{"formula": "bare monoclinic ZrO2(-111)", "case": "surface O atom (bonded to 2 Zr, and to Mo of the adsorbate; 0.2 Å above the adsorbate-free surface's top heavy atom) beside intact adsorbed MoO2Cl2, coverage 0.75 per nm²", "xc": "r2SCAN+rVV10", "remark": "at best metastable, as a reacted form is lower", "d_min(O–Zr) [Å]": 2.23, "maximum bond distance r_max(O–Zr) [Å]": 2.42, "length of the O-Mo bond to the adsorbed species [Å]": 1.86}